Computed values

optB88-vdW on rev-vdW-DF2 geometries predicts that an ordered monolayer of the thiol C11H24S (R-SH → RS* + H*, R = undecyl, H* on a surface anion) on clean rutile SnO<sub>2</sub>(110) (3.11 molecules per nm², 2 per cell) (remark: this kind of calculation missed its lab check; sensitive to the slab's thickness; such changes were mostly too negative) has a change in work function on coating (the step in the vacuum level, with no band bending) of -1.38 eV.
optB88-vdW on rev-vdW-DF2 geometries gives an ordered monolayer of the thiol C6HF5S (R-SH → RS* + H*, R = pentafluorophenyl, H* on a surface anion) on bare monoclinic HfO<sub>2</sub>(001) substrate (3.79 molecules per nm², 2 per cell) (remark: this kind of calculation missed its lab check; such changes were mostly too negative; the surface may rebuild to a lower form) a change in work function on coating (the step in the vacuum level, with no band bending) of 0.54 eV.
BEEF-vdW on rev-vdW-DF2 geometries predicts that an ordered monolayer of the thiol C10H5F17S (R-SH → RS* + ½ H2, R = 1H,1H,2H,2H-perfluorodecyl) on adsorbate-free Pd(111) surface (3.05 molecules per nm², 1 per cell) (remark: this kind of calculation missed its lab check; r2SCAN+rVV10's magnetism here may be an artefact; such changes were mostly too negative) has a change in work function on coating of 0.22 eV.
r2SCAN+rVV10 on rev-vdW-DF2 geometries gives an ordered monolayer of the thiol C11H22S (R-SH → RS* + ½ H2, R = undec-10-enyl) on adsorbate-free Rh(111) surface (4.02 molecules per nm², 1 per cell) (remark: this kind of calculation missed its lab check; such changes were mostly too negative) a change in work function on coating of -1.26 eV.
BEEF-vdW on rev-vdW-DF2 geometries gives an ordered monolayer of the thiol C12H26S (R-SH → RS* + ½ H2, R = dodecyl) on pristine NiAl(110) (3.46 molecules per nm², 2 per cell) (remark: this kind of calculation missed its lab check; such changes were mostly too negative) a change in work function on coating of -0.99 eV.
rev-vdW-DF2 predicts that an ordered monolayer of the phosphonic acid C12H24F3O3P (R-PO(OH)2 → RPO3H* + H*, R = 12,12,12-trifluorododecyl, H* on a surface anion) on pristine anatase TiO<sub>2</sub>(101) (2.58 molecules per nm², 1 per cell) (remark: this kind of calculation missed its lab check; such changes were mostly too negative) has a change in work function on coating (the step in the vacuum level, with no band bending) of -1.13 eV.
rev-vdW-DF2 gives an ordered monolayer of the amine C8H19N (R-NH2 → RNH2*, R = octyl) on pristine GaN(10-10) (3.04 molecules per nm², 1 per cell) (remark: this kind of calculation missed its lab check; such changes were mostly too negative; protons moved, so the layer isn't quite the equation's product) a change in work function on coating (the step in the vacuum level, with no band bending) of -0.76 eV.
BEEF-vdW on rev-vdW-DF2 geometries predicts that an ordered monolayer of the carboxylic acid C7H6O2 (R-COOH → RCOO* + H*, R = phenyl, H* on a surface anion) on bare rutile GeO2(110) (3.74 molecules per nm², 2 per cell) (remark: this kind of calculation missed its lab check; sensitive to the slab's thickness; such changes were mostly too negative) has a change in work function on coating (the step in the vacuum level, with no band bending) of -2.75 eV.
BEEF-vdW on rev-vdW-DF2 geometries gives an ordered monolayer of the carboxylic acid C9H18O2 (R-COOH → RCOO* + ½ H2, R = octyl) on adsorbate-free Ti(0001) surface (5.39 molecules per nm², 2 per cell) (remark: this kind of calculation missed its lab check; r2SCAN+rVV10's magnetism here may be an artefact; such changes were mostly too negative; a carboxylate has bent over, and binds through its carbon too; without spin, though the layer may be magnetic) a change in work function on coating of -1.25 eV.
rev-vdW-DF2 predicts that an ordered monolayer of the alkyne C12H5F17 (R-C≡CH → RCC* + ½ H2, R = 1H,1H,2H,2H-perfluorodecyl) on adsorbate-free Ru(0001) surface (2.65 molecules per nm², 1 per cell) (remark: this kind of calculation missed its lab check; such changes were mostly too negative) has a change in work function on coating of 0.41 eV.
r2SCAN+rVV10 on rev-vdW-DF2 geometries predicts that an ordered monolayer of the alcohol C18H38O (R-OH → RO* + H*, R = octadecyl, H* on a surface anion) on clean β-Ga<sub>2</sub>O<sub>3</sub>(010) (2.91 molecules per nm², 2 per cell) (remark: this kind of calculation missed its lab check; such changes were mostly too negative) has a change in work function on coating (the step in the vacuum level, with no band bending) of -1.40 eV.
r2SCAN+rVV10 on rev-vdW-DF2 geometries gives an ordered monolayer of the carboxylic acid C8H8O2 (R-COOH → RCOO* + H*, R = benzyl, H* on a surface anion) on bare AlN(10-10) (2.59 molecules per nm², 2 per cell) (remark: this kind of calculation missed its lab check; such changes were mostly too negative) a change in work function on coating (the step in the vacuum level, with no band bending) of -1.43 eV.
BEEF-vdW on rev-vdW-DF2 geometries gives an ordered monolayer of the carboxylic acid C13H23F3O2 (R-COOH → RCOO* + ½ H2, R = 12,12,12-trifluorododecyl) on adsorbate-free Cu(100) surface (3.94 molecules per nm², 1 per cell) (remark: this kind of calculation missed its lab check; such changes were mostly too negative) a change in work function on coating of 0.55 eV.
BEEF-vdW on rev-vdW-DF2 geometries gives an ordered monolayer of the phosphonic acid C4H11O3P (R-PO(OH)2 → RPO3H* + ½ H2, R = butyl) on bare WC(0001), ending in W (3.42 molecules per nm², 1 per cell) (remark: this kind of calculation missed its lab check; such changes were mostly too negative) a change in work function on coating of -2.48 eV.
BEEF-vdW on rev-vdW-DF2 geometries predicts that an ordered monolayer of the amine C18H39N (R-NH2 → RNH2*, R = octadecyl) on pristine RuAl(110) (3.19 molecules per nm², 2 per cell) (remark: this kind of calculation missed its lab check; r2SCAN+rVV10's magnetism here may be an artefact; such changes were mostly too negative) has a change in work function on coating of -2.27 eV.
rev-vdW-DF2 predicts that an ordered monolayer of the phosphonic acid C4H11O3P (R-PO(OH)2 → RPO3H* + ½ H2, R = butyl) on bare θ-TaN(0001), ending in Ta (4.48 molecules per nm², 1 per cell) (remark: this kind of calculation missed its lab check; such changes were mostly too negative; its size may be too small, as electrons may leak into the layer) has a change in work function on coating of -3.52 eV.
BEEF-vdW on rev-vdW-DF2 geometries gives an ordered monolayer of the thiol C11H25NS (R-SH → RS* + ½ H2, R = 11-aminoundecyl) on adsorbate-free Ir(111) surface (4.49 molecules per nm², 2 per cell) (remark: this kind of calculation missed its lab check; such changes were mostly too negative) a change in work function on coating of -2.18 eV.
optB88-vdW on rev-vdW-DF2 geometries gives an ordered monolayer of the phosphonic acid C12H24F3O3P (R-PO(OH)2 → RPO3H* + ½ H2, R = 12,12,12-trifluorododecyl) on adsorbate-free Co(0001) surface (3.81 molecules per nm², 1 per cell) (remark: this kind of calculation missed its lab check; such changes were mostly too negative; noisy by about 0.05 eV) a change in work function on coating of -0.12 eV.
BEEF-vdW on rev-vdW-DF2 geometries gives an ordered monolayer of the aminosilane C10H16F9NSi (O-H* + R-SiMe2(NMe2) → O-SiMe2R* + HNMe2, R = 1H,1H,2H,2H-perfluorohexyl) on hydroxylated α-Al2O3(0001), with 15.3 bridging OH per nm² (3.41 molecules per nm², 2 per cell) (remark: this kind of calculation missed its lab check; such changes were mostly too negative) a change in work function on coating (the step in the vacuum level, with no band bending) of 2.42 eV.
BEEF-vdW on rev-vdW-DF2 geometries gives an ordered monolayer of the thiol C10H5F17S (R-SH → RS* + ½ H2, R = 1H,1H,2H,2H-perfluorodecyl) on bare Al(111) (2.42 molecules per nm², 1 per cell) (remark: this kind of calculation missed its lab check; such changes were mostly too negative; a thicker slab binds a little more weakly) a change in work function on coating of 0.20 eV.
r2SCAN+rVV10 on rev-vdW-DF2 geometries gives an ordered monolayer of the alcohol C12H26O (R-OH → RO* + H*, R = dodecyl, H* on a surface anion) on pristine MgO(100) (4.55 molecules per nm², 2 per cell) (remark: this kind of calculation missed its lab check; such changes were mostly too negative; protons moved, so the layer isn't quite the equation's product) a change in work function on coating (the step in the vacuum level, with no band bending) of 0.10 eV.
rev-vdW-DF2 predicts that an ordered monolayer of the carboxylic acid C12H25NO2 (R-COOH → RCOO* + H*, R = 11-aminoundecyl, H* on a surface anion) on uncovered (10-10) surface of hexagonal wurtzite-type ZnO (3.98 molecules per nm², 2 per cell) (remark: this kind of calculation missed its lab check; such changes were mostly too negative) has a change in work function on coating (the step in the vacuum level, with no band bending) of -1.85 eV.
rev-vdW-DF2 predicts that an ordered monolayer of the thiol C10H5F17S (R-SH → RS* + ½ H2, R = 1H,1H,2H,2H-perfluorodecyl) on bare ZrN(100) (3.18 molecules per nm², 2 per cell) (remark: this kind of calculation missed its lab check; such changes were mostly too negative) has a change in work function on coating of 2.05 eV.
optB88-vdW on rev-vdW-DF2 geometries gives an ordered monolayer of C6H6O (R-OH → RO* + H*, R = phenyl, H* on a surface anion) on pristine RuO<sub>2</sub>(110) (5.1 molecules per nm², 2 per cell) (remark: this kind of calculation missed its lab check; r2SCAN+rVV10's magnetism here may be an artefact; such changes were mostly too negative; noisy by about 0.05 eV; without spin, though the layer may be magnetic) a change in work function on coating of -2.06 eV.
BEEF-vdW on rev-vdW-DF2 geometries predicts that an ordered monolayer of the sulfonic acid C6H6O3S (R-SO3H → RSO3* + ½ H2, R = phenyl) on adsorbate-free Pt(111) surface (4.28 molecules per nm², 2 per cell) (remark: this kind of calculation missed its lab check; such changes were mostly too negative; includes a rearrangement of the surface) has a change in work function on coating of -2.62 eV.
optB88-vdW on rev-vdW-DF2 geometries predicts that an ordered monolayer of the phosphonic acid C10H6F17O3P (R-PO(OH)2 → RPO3H* + ½ H2, R = 1H,1H,2H,2H-perfluorodecyl) on adsorbate-free Re(0001) surface (3.05 molecules per nm², 1 per cell) (remark: this kind of calculation missed its lab check; such changes were mostly too negative; noisy by about 0.05 eV) has a change in work function on coating of -0.45 eV.
rev-vdW-DF2 gives an ordered monolayer of the sulfonic acid C10H5F17O3S (R-SO3H → RSO3* + ½ H2, R = 1H,1H,2H,2H-perfluorodecyl) on pristine TiN(100) (3.2 molecules per nm², 2 per cell) (remark: this kind of calculation missed its lab check; such changes were mostly too negative) a change in work function on coating of 2.14 eV.
BEEF-vdW on rev-vdW-DF2 geometries gives an ordered monolayer of the carboxylic acid C12H25NO2 (R-COOH → RCOO* + ½ H2, R = 11-aminoundecyl) on bare Ag(111) (4.63 molecules per nm², 1 per cell) (remark: this kind of calculation missed its lab check; such changes were mostly too negative) a change in work function on coating of -0.22 eV.
r2SCAN+rVV10 on rev-vdW-DF2 geometries gives an ordered monolayer of the alcohol C12H26O (R-OH → RO* + ½ H2, R = dodecyl) on bare Au(111) (4.58 molecules per nm², 1 per cell) (remark: this kind of calculation missed its lab check; such changes were mostly too negative; without the herringbone reconstruction) a change in work function on coating of -0.78 eV.
rev-vdW-DF2 predicts that an ordered monolayer of the thiol C12H23F3S (R-SH → RS* + ½ H2, R = 12,12,12-trifluorododecyl) on bare Ni(111) (3.85 molecules per nm², 1 per cell) (remark: this kind of calculation missed its lab check; such changes were mostly too negative) has a change in work function on coating of -0.01 eV.